PET-OMat-S (machine-learned potential) run on Sr3Ir2Ga4 (C2/m, No. 12) finished: energy of formation = -0.48 eV per atom
DFT (PBEsol) run on rhombohedral LaNiO3 (remark: doubtful) finished: energy of formation = -2.29 eV per atom
RPA@r2SCAN run on GaBN2 (Amm2, No. 38) finished: energy of formation = -0.58 eV per atom
optPBE-vdW run on TaNiGa (P-6m2) (remark: doubtful: it includes the strain energy of another functional's geometry) finished: energy of formation = -0.26 eV per atom